DFT results

Ta₄AlW₅ in #123, -1.2% biaxial strain in the (100) plane; HSE06; V/N 16 Å³/atom
WPt₃ in #123; BEEF-vdW; V/N 16 Å³/atom
WCo₇ in #225, +2% biaxial strain in the (001) plane, other dimensions held; HSE06; calculated band-gap energy 0.0 eV
CBrN in R3m, on the lattice of CIN; HSE06+D3; calculated band-gap energy 6.7 eV
TiNbCo₅Pt in #25; HSE06; V/N 12 Å³/atom
CoFePtNi in #99; rSCAN; N(E) within ~0.2 eV of EF 0.558 states/eV per atom; Fermi velocity averaged over the Fermi surface 3.968 10⁵ m/s; spin polarization ratio near the Fermi energy -52.84 %; largest local magnetic moment (spin contribution) 3.204 μB
ScSbY₂O₆ in #146; MACE-MPA-0 (machine-learned potential); elastic stiffness coefficient c11 142.9 GPa; elastic stiffness coefficient c12 140.3 GPa; elastic stiffness coefficient c13 53.87 GPa; elastic stiffness coefficient c33 87.29 GPa; elastic stiffness coefficient c44 11.92 GPa
Cr₂Pd₂AgAu₃ in #69; r²SCAN+rVV10; total magnetic moment per atom 1.1 μB per atom
AuSb₃O₆ in #10; WC; Debye temperature from elastic constants 260.8 K
Mg₄Zn₂Se₅Te in #156; BEEF-vdW; electron band mass 0.16 m_e
Ca₂N₂Br in #15, -1% biaxial strain in the (010) plane; r2SCAN (remark: doubtful: the average over energy may be far from the value at the Fermi level itself, and can even change the other way); N(E) within ~0.2 eV of EF 0.332 states/eV per atom
Zr5Zn in P4/mmm; PBEsol; compression modulus 100 GPa